First-principles data

Q: What does LAK on r²SCAN geometries give for an In atom (neighbours O at 2.04, 2.05, 2.08 and 2.10 Å; nearest metal Zn at 3.05 Å; 2.53 Å from the defect) at an O vacancy (charge +1; the missing O was bonded to 4 In; nearest metals In at 1.9 Å, In at 2.1 Å, In at 2.5 Å, Zn at 2.9 Å and In at 2.9 Å) in amorphous In-Zn oxide (In:Zn = 1:2) (remark: not checked against measurements; a learned potential made the glass; it may ionize in a larger cell; the isotropic part lacks core polarization; this form is never the stable one in HSE06)?
A: The isotropic ¹¹⁵In hyperfine coupling is 22.7 MHz, the principal ¹¹⁵In hyperfine value (smallest in size) is 21.0 MHz, the principal ¹¹⁵In hyperfine value (middle in size) is 21.8 MHz and the principal ¹¹⁵In hyperfine value (largest in size) is 25.2 MHz.

Q: What does LAK on r²SCAN geometries give for an In atom (neighbours O at 2.07, 2.12, 2.15, 2.30 and 2.34 Å; H at 2.05 Å; nearest metal Zn at 3.04 Å; 2.05 Å from the defect) at an O vacancy holding one H (charge 0; as H on metal; the missing O was bonded to 1 In, 1 Ga and 2 Zn; nearest metals Zn at 1.7 Å, Zn at 1.9 Å, Ga at 2.2 Å, In at 2.3 Å and Zn at 2.8 Å) in amorphous In-Ga-Zn oxide (In:Ga:Zn = 1:3:6) (remark: not checked against measurements; a learned potential made the glass; it may ionize in a larger cell; the isotropic part lacks core polarization; this form is never the stable one in HSE06)?
A: The isotropic ¹¹⁵In hyperfine coupling is 152 MHz, the principal ¹¹⁵In hyperfine value (smallest in size) is 143 MHz, the principal ¹¹⁵In hyperfine value (middle in size) is 144 MHz and the principal ¹¹⁵In hyperfine value (largest in size) is 170 MHz.

Task: estimate the HSE06 on r²SCAN geometries result for an In atom (neighbours O at 2.13, 2.19, 2.22, 2.23, 2.23 and 2.29 Å; nearest metal Ga at 3.09 Å; 4.83 Å from the defect) at an O vacancy (charge +1; the missing O was bonded to 1 In and 2 Ga; nearest metals Ga at 1.7 Å, Ga at 1.7 Å, In at 2.6 Å, In at 3.6 Å and In at 3.9 Å) in a-InGaO (In:Ga = 1:1) (remark: not checked against measurements; a learned potential made the glass; this method's Ga and In couplings were 30 to 70% too small in two measured radicals; the isotropic part lacks core polarization; this form is never the stable one in HSE06).
Answer: isotropic ¹¹⁵In hyperfine coupling 62.0 MHz, principal ¹¹⁵In hyperfine value (smallest in size) 60.2 MHz, principal ¹¹⁵In hyperfine value (middle in size) 60.5 MHz and principal ¹¹⁵In hyperfine value (largest in size) 65.4 MHz

Q: What does LAK on r²SCAN geometries give for an In atom (neighbours O at 2.18, 2.19, 2.19, 2.22, 2.23 and 2.23 Å; nearest metal Ga at 3.12 Å; 3.92 Å from the defect) at an O vacancy holding one H (charge 0; as H on metal; the missing O was bonded to 1 In and 2 Ga; nearest metals In at 1.5 Å, Ga at 1.8 Å, Zn at 2.3 Å, Ga at 2.8 Å and Zn at 3.7 Å) in amorphous 1:2:1 indium-gallium-zinc oxide (remark: not checked against measurements; a learned potential made the glass; the isotropic part lacks core polarization; this form is never the stable one in HSE06)?
A: The isotropic ¹¹⁵In hyperfine coupling is -30.1 MHz, the principal ¹¹⁵In hyperfine value (smallest in size) is -29.6 MHz, the principal ¹¹⁵In hyperfine value (middle in size) is -29.9 MHz and the principal ¹¹⁵In hyperfine value (largest in size) is -30.6 MHz.